Calculated properties

| crystal | space group | functional | calculated electronic band gap [eV] |
|---|---|---|---|
| Ra$_{2}$In$_{2}$O$_{5}$ | #46 | hybrid DFT (HSE06) | 1.89 |